Simulation summary

P6/mmm NbAu2(10-10) on Pnma SnSe(100)
functional: r²SCAN+rVV10
remark: this method failed a lab check: work of separation
W_sep: 2.24 J/m2

orthorhombic YCuS2(100) on a tetragonal Ba2TiSi2O8(110) substrate
functional: r²SCAN+rVV10
W_sep: 0.99 J/m2
shortest interatomic distance across the interface: 2.16 Å
interfacial dipole energy: 1.56 eV

P213 CoSi(111) on Fm-3m ZrO2(111)
functional: r²SCAN+rVV10
remark: this method failed a lab check: work of separation
W_sep: 1.96 J/m2

Pb(001) on HfC(001) (rock salt structure)
functional: r²SCAN+rVV10
W_sep: 0.93 J/m2
W_adh (upper limit 2 × metal surface energy): 0.93 J/m2
equilibrium wetting angle θeq: 6 degrees
interfacial distance: 2.76 Å

orthorhombic Ba5Sb4(100) on a cubic ScNiBi(100) substrate
functional: r²SCAN+rVV10
W_sep: 1.40 J/m2
shortest interatomic distance across the interface: 2.55 Å
interfacial dipole energy: 0.40 eV

Cmcm LaRh(010) on Fm-3m K2SiF6(111)
functional: r²SCAN+rVV10
remark: this method failed a lab check: work of separation
W_sep: 0.31 J/m2

Fm-3m NdS(100) on Pm-3m KNiF3(100)
functional: r²SCAN+rVV10
remark: this method failed a lab check: work of separation
W_sep: 1.63 J/m2

TaN(11-20) (P-6m2) on a trigonal ZrS2(0001) substrate
functional: r²SCAN+rVV10
remark: this method failed a lab check: work of separation
W_sep: 1.56 J/m2

Co(0001) on HfO2(−111) (baddeleyite structure)
functional: r²SCAN+rVV10
remark: this method failed a lab check: a work of adhesion's change between two substrates
W_sep: 1.41 J/m2
W_adh (upper limit 2 × metal surface energy): 1.41 J/m2
equilibrium wetting angle θeq: 117 degrees

TiN(001)/valentinite-type Sb2O3(100)
functional: r²SCAN+rVV10
remark: this method failed its lab check
W_sep: 0.41 J/m2
W_adh (upper limit 2 × metal surface energy): 0.41 J/m2
equilibrium wetting angle θeq: 140 degrees

cubic PrN(100) on a cubic CeO2(110) substrate
functional: r²SCAN+rVV10
W_sep: 1.87 J/m2
shortest interatomic distance across the interface: 2.41 Å
interfacial dipole energy: -0.09 eV

bcc Cr(100) on a tetragonal Ag2BaGeS4(001) substrate
functional: r²SCAN+rVV10
remark: this method failed a lab check: work of separation
W_sep: 1.98 J/m2

P42/mnm CrO2(101) on Pm-3m Cu3Au(111)
functional: r²SCAN+rVV10
W_sep: 1.83 J/m2
shortest interatomic distance across the interface: 1.89 Å
V_CPD: 0.86 eV

Fm-3m VN(100) on P63/mmc Al5C3N(0001)
functional: r²SCAN+rVV10
remark: this method failed a lab check: work of separation
W_sep: 1.40 J/m2

Mo(110) on Mo2C(110) (ζ-Fe2N structure)
functional: r²SCAN+rVV10
W_sep: 4.59 J/m2
W_adh (upper limit 2 × metal surface energy): 4.59 J/m2
equilibrium wetting angle θeq: 69 degrees
interfacial distance: 1.93 Å

α-Co2Si(100) on a γ-Ca2GeO4(100) substrate
functional: r²SCAN+rVV10
remark: this method failed a lab check: work of separation
W_sep: 1.55 J/m2